Computed values

r²SCAN predicts that an In atom (bonded to 6 O; 3.40 Å from the defect) at interstitial H (charge +1; as a hydroxyl; nearest metals Ga at 2.5 Å, Zn at 2.7 Å, In at 2.9 Å, Ga at 3.0 Å and In at 3.0 Å) in a-InGaZnO4 at a low density of 5.24 g/cm³ (remark: not checked against measurements; a learned potential made the glass; without the cell's charged background, about 0.2 eV higher per unit of positive charge; with the core hole its sign may differ) has an In 1s binding energy shift in the initial-state approximation, relative to the In mean in the pristine film of 0.15 eV and an initial-state chemical shift of the In 1s XPS binding energy from the same atom's defect-free value of 0.05 eV.